Computed values

[r²SCAN] ZrNb3Si2C6 (#156), B substitutional on C (BC) (site 3 of 6), 1 in 18: substitution energy = 1.00 eV
[GGA-PBEsol] α-germanium monotelluride, Sb substitutional on Te (SbTe), 1 in 16: substitution energy = 0.63 eV
[GGA-PBEsol] four-layer hexagonal barium ruthenium trioxide, Zr substitutional on Ru (ZrRu), 1 in 8: substitution energy = -6.69 eV
[GGA-PBE] AlIn3As4 (P-43m), Cd substituting for Al, 1 in 4 (remark: doubtful): substitution energy = 1.10 eV